Computed values

S substituting for As (next to 4 Ga) in InGa2As3 (Cm) (under +0.8% of biaxial strain in the (10-10) plane ({211} on the underlying cubic axes), 1 in 12) was studied in GGA-PBEsol, where its lattice parameter a equals 7.100 Å, its unit-cell parameter b equals 4.137 Å, its unit-cell parameter c equals 10.17 Å, its mean dopant–neighbour distance over the 4 closest atoms equals 2.518 Å and its change in average atomic volume equals 0.521 %.

Al substituting for C in SiCO4 (C222_1) (substituted fraction x = 1/4) was studied in GGA-PBEsol, where its energy of substitution equals -2.96 eV.

Ga3InPAs2Sb (Pmm2) was studied in r²SCAN (remark: doubtful: it includes the strain energy of another functional's geometry), where its formation energy referenced to the Pmm2 phases of In4PAs2Sb and Ga4PAs2Sb equals 0.357 meV/atom.

Within vdW-DF2, the (110) surface of PtPdAuIn (Pmm2) (7.1 Å film) is found to have a specific surface energy of 0.70 J m⁻².